DFT results

AcSSb (P4/nmm)
functional: r2SCAN+rVV10
CIE L*: 68
CIELAB a* (+ red, − green): 10
b* (CIELAB color): 12
colour coordinate C* (CIELAB): 16

Bi2MgP2Pt7 (I4/mmm)
functional: r2SCAN
CIE L*: 83
CIELAB a* (+ red, − green): 0.00
b* (CIELAB color): 1
colour coordinate C* (CIELAB): 1

AlAuHo (Pnma)
functional: r2SCAN
CIE L*: 78
CIELAB a* (+ red, − green): 3
b* (CIELAB color): 8
colour coordinate C* (CIELAB): 9

Ca2MgSi2 (P4/mbm)
functional: r2SCAN
CIE L*: 66
CIELAB a* (+ red, − green): 3
b* (CIELAB color): -11
colour coordinate C* (CIELAB): 11